Calculated properties

Crystal & Space group & System & Functional & Remark & ΔE_sub [eV] \\
\hline
MgY2HfO6 & P21/c & P_O (site 3 of 3), 1 out of 24 & TM & doubtful: it includes the strain energy of another functional's geometry & 8.16 \\
Sc3AlN2 & P63/mmc & O_N, 1 out of 16 & r2SCAN & - & -2.38 \\
K2N2O5 & P1 & Se_O (site 2 of 5), 1 out of 20 & r2SCAN & - & 2.27 \\
In4P3As & Pmm2 & Sb substituting for As, 1 in 4 & HSE06 & doubtful: it includes the strain energy of another functional's geometry & 0.56 \\
Hf3ZrC2N2 & R3m & B_C (next to 3 Hf and 3 Zr), 1 out of 8 & SevenNet-l3i5 (machine-learned potential) & - & 0.84 \\
3R-indium(II) selenide & - & Ni_In (site 2 of 2), 1 out of 14 & LDA & doubtful: it includes the strain energy of another functional's geometry & 2.22 \\
In3Al2As2Sb3 & Cm & Cd_Al (site 2 of 2), 1 out of 6 & PBEsol & - & 0.19 \\
Cd3Zn5S2Te6 & Cm & Au substituting for Cd (next to 1 S and 3 Te), 1 in 6 & SCAN+rVV10 & doubtful: it includes the strain energy of another functional's geometry & 1.23 \\